Computed values

* Ca3Al3Sn2TaO14 in P321, trigonal: optB88-vdW (remark: doubtful: it includes the strain energy of another functional's geometry) E_form -2.9 eV/atom
* Li2MgCdP2 in P-4m2, tetragonal: PBEsol calculated E_gap 1.3 eV
* CrVO4 in C2/m, monoclinic: PBEsol magnetic moment per atom 0.5 μB/atom
* CsZnP in P-6m2, hexagonal, -2.4% uniaxial strain along [1-100]: r2SCAN0+SOC calculated Eg^dir 2.260 eV, strain energy per atom 4.903 meV per atom, uniaxial normal stress (compression negative) -2.328 GPa
* Sr3MnN3 in P63/m, hexagonal, spins ferromagnetic: HSE06 magnetic moment per atom 0.3 μB/atom
* K2Fe2AlGaH12 in C2, monoclinic: r2SCANh calculated E_gap 2.9 eV
* Y2Ag2In3 in C2/m, monoclinic: PBEsol atomic volume 23 Å³/atom
* MoNb6Au in Amm2, orthorhombic: PET-MAD-S 1.6 (machine-learned potential) lowest Γ-point phonon frequency excluding acoustic modes (imaginary reported as negative) 91.07 cm⁻¹
* MgHg5Te6 in P3m1, trigonal, +1.5% uniaxial strain along [11-20]: PBEsol+D3(BJ) atomic volume 33 Å³/atom
* MnAuCoGe in F-43m, cubic: r2SCAN+SOC magnetic moment per atom 1.5 μB/atom
* Au3AgBi2In2 in Pmmm, orthorhombic: r²SCAN calculated E_gap 0.0 eV
* β-tetrathiafulvalene (C6H4S4): LDA (remark: doubtful) electron effective mass m* 3.70 m_e
* C4H8N2O2Se in P-1, triclinic, -3% uniaxial strain along [010]: DSH calculated E_gap 4.9 eV
* stannite-type Cu2ZnSiTe4, +2.4% biaxial strain in the (001) plane, other dimensions held: r²SCAN calculated E_gap 0.4 eV; vs experimental value: unstrained Cu2ZnSiTe4 (stannite, I-42m): band gap 1.47 eV (300 K, direct)
* ordered Si0.5Ge2.5N4 in Pm, monoclinic, +3.6% shear strain between [001] and [010]: LDA electron effective mass m* 0.31 m_e
* ReCoIn in I4mm, tetragonal: PBEsol (remark: without LO-TO splitting) highest-frequency Γ mode without LO–TO splitting 246 cm⁻¹